According to PBE0-D3(BJ)//ωB97X-D3(BJ), the vapor-phase elimination of atomic F from RuF₂Cl to give RuFCl (remark: not checked against measurements) has a bond dissociation energy at 0 K of 3.36 eV.